First-principles data

With DD-r2SCAN, we obtain for gold at an interstitial site (Au_i) in monoclinic HfO2 [P2_1/c, #14] (lowest-energy configuration for each charge state) (remark: a doubtful state; not checked against measurements) a lowest principal value of the elastic dipole (positive if it expands the crystal) (charge -1, Fermi level at the valence band top) of 10.1 eV, a middle principal value of the elastic dipole (positive if it expands the crystal) (charge -1, Fermi level at the valence band top) of 19.6 eV and a highest principal value of the elastic dipole (positive if it expands the crystal) (charge -1, Fermi level at the valence band top) of 24.4 eV.

With ωB97X-D3(BJ), we obtain for the metathesis reaction Ir(CH2CHCH2)(CO)3 + Al(CH3)3 → Ir(CH3)(CO)3 + Al(CH2CHCH2)(CH3)2 in the gas phase an activation entropy at 298 K and 1 bar (from separated reactants, singlet path) of -192.3 J/(mol K) and a zero-point contribution to the activation enthalpy (from separated reactants, singlet path) of 5.9 kJ/mol.

With CCSD(T)//ωB97X-D3(BJ), we obtain for gaseous CF3CN (name: trifluoroacetonitrile) (remark: not checked against measurements) an anion vertical detachment energy of 1.01 eV.

Calculations on tetragonal (P4mm) PbTiO3(001) sandwiched between short-circuited Cu(001) electrodes (17 cation planes thick, ending in PbO, fcc Cu strained to fit the film, abrupt single-domain model) with PBEsol with a finer k-mesh on r2SCAN+rVV10 geometries (remark: the same calculation in HSE06 missed its lab check; the electrode is strained by up to 8.7%; a band edge is near the Fermi level in r2SCAN+rVV10, so carriers may spill into the film) yield an electron barrier (interface that the polarization points away from) of 1.14 eV, an electron barrier (interface that the polarization points toward) of 0.06 eV, a hole barrier (interface that the polarization points away from) of 0.52 eV and a hole barrier (interface that the polarization points toward) of 1.59 eV.

Calculations on the Σ89 (994)[1-10] symmetric tilt grain boundary in bcc W with LAK + Landauer transport (remark: the same calculation in r2SCAN missed its lab check) yield a specific resistance of 1.60 fΩ m², a mean electron reflection probability of 53.5 % and a Landauer conductance per area of 0.3356 ×10¹⁵ S/m².

Calculations on a near-interface As dangling bond back-bonded to one Al, one Ga and one In in Al2O3/As-terminated In0.5Ga0.5As(001) (1.1 Å inside the In0.5Ga0.5As from interface 1, where its top As-terminated (001) surface meets Al2O3) with TASK (remark: one site in one model; the same calculation in HSE06 failed its lab check on Si and SiC) yield a transition level above valence band of In0.5Ga0.5As (+1/0) of 0.44 eV and a transition level above valence band of In0.5Ga0.5As (0/-1) of 0.41 eV.

Calculations on the gas-phase dissociative electron attachment e⁻ + AlH2(NHMe) → AlH(NHMe) + H⁻ with PBE0-D3(BJ)//ωB97X-D3(BJ) (remark: not checked against measurements) yield a thermochemical threshold energy at 0 K of 2.85 eV.

With r2SCAN + Landauer transport, we obtain for the Σ21 (111) twist grain boundary in fcc Au (remark: this method missed its lab check) a specific resistance of 0.131 fΩ m², a mean electron reflection probability of 9.95 % and a Landauer conductance per area of 0.7606 ×10¹⁵ S/m².

Calculations on (001)-oriented polar orthorhombic Hf0.5Zr0.5O2 (space group Pca2_1) between short-circuited titanium-terminated TiN(111) electrodes (8 cation planes thick, ordered alloy, rock-salt TiN strained to fit the film, abrupt single-domain model, polarization counted from cubic fluorite, with 1/6 O removed for each outermost cation at its top interface, polarized away from the top interface) with PBEsol with a finer k-mesh on r2SCAN+rVV10 geometries (remark: not checked against measurements; the film became distorted at an interface; the reference film became distorted at an interface; includes any change in the interface's reconstruction) yield an energy change from the stoichiometric interface (relative to O2 at 0 K, uncorrected) of 5.51 eV per O removed.

Calculations on an O atom (bonded to 2 In and 1 Ga; to 2 In and 2 Ga without the defect; 2.62 Å from the defect) at an O vacancy (charge 0; the missing O was bonded to 3 Ga; nearest metals Ga at 1.7 Å, Ga at 1.9 Å, Ga at 2.4 Å, Ga at 2.8 Å and Zn at 3.3 Å) in a-InGaZnO4 model prepared by cooling at 3 K/ps with HSE06 on r2SCAN geometries (remark: such values missed their lab check; a learned potential made the glass) yield a quadrupole coupling C_Q of ¹⁷O of 3.82 MHz.

With r2SCAN+rVV10, we obtain for zinc blende AlN with Sc on 25% of the cation sites (stress-free, one quasi-random Al36Sc12N48 cell) (remark: not checked against measurements) an energy relative to the wurtzite phase of 111.1 meV per formula unit.

Calculations on HF + Ge(OH)3(OGeF(OH)2) → GeF2(OH)2 + Ge(OH)4 (in water) (1 M undissociated species in pure water, implicit solvent only) with ωB97M-V/SMD//B3LYP-D4 (remark: checked against only a few measurements; the continuum hydrates HF too weakly) yield a Gibbs energy of reaction at 25 °C of -21.6 kJ/mol and an electronic energy of reaction of -10.3 kJ/mol.